Simulation summary

rMS-RPBEl gives a (110)-oriented Zr2NbIn surface (space group P4/mmm, tetragonal) (9.9 Å slab) (remark: doubtful: it includes the strain energy of another functional's geometry) a surface energy of 1.64 J/m2.
PET-MAD-S 1.6 (machine-learned potential) gives a (001)-oriented Ti3Zn2O surface (space group P4_132, cubic) (8.4 Å slab) a surface energy of 2.21 J/m2.